Compound	System	Functional	Distance between the indium solute and its closest ruthenium neighbor [angstrom]	QTAIM charge of the In solute [e]	Voronoi polyhedral volume of the In solute atom [Å3]
In at the Σ7 (21-30)[0001] symmetric tilt grain boundary in hcp Ru	most stable site, one solute atom per 0.61 nm²	r²SCAN	2.73	0.63	17.7